Computed values

Within transition-state theory on rev-vdW-DF2//r2SCAN+rVV10, the etch step (*Si)2(*SiF)SiF + HF(g) → (*Si)(*SiF)SiF2 + *SiH (HF breaking the Si-Si back bond; biaxially strained by -2%) on Si(100)-(2×1), with one F on each dimer atom (1.14 nm² cell) (remark: r2SCAN+rVV10 missed its lab check on barriers) is found to have a log₁₀ of the barrier-crossing rate (s⁻¹ per free site) from the gas phase at 25 °C and 1 Torr of -15.9, a log₁₀ of the barrier-crossing rate (s⁻¹ per free site) from the gas phase at 250 °C and 1 Torr of -7.9, a log₁₀ of the barrier-crossing rate (s⁻¹ per free site) from the gas phase at 600 °C and 1 Torr of -3.5, a log₁₀[k(25 °C)/s⁻¹] for reaction from the adsorbed complex of -11.3, a log₁₀[k(250 °C)/s⁻¹] for reaction from the adsorbed complex of -1.2 and a log₁₀[k(600 °C)/s⁻¹] for reaction from the adsorbed complex of 4.2.